Computed values

According to r2SCAN meta-GGA, As on Ge's site next to N on Ge's site in diamond-cubic Ge (Fd-3m) (at the measured lattice, charge 0, atom: Ge with 1 N at 1.94 Å and 3 Ge at 2.45 to 2.53 Å, 1.9 Å from the defect) has a Ge Bader charge q (ground state) of 0.51 e and a Ge Bader charge variation ΔQ with respect to the perfect lattice of 0.51 e.